Ba3Ni2O6 (space group I4/mmm), -2.4% biaxial strain in the (100) plane | r²SCAN | calculated band gap: 0.00 eV
CaAgAs (space group I41md) | r²SCAN | calculated band gap: 0.00 eV
Rb2NiBr5 (space group I4mm) | r²SCAN | calculated band gap: 0.56 eV
Ba2LaNbO6 (space group C2/m), -1.5% uniaxial strain along [010] | TM | calculated band gap: 3.22 eV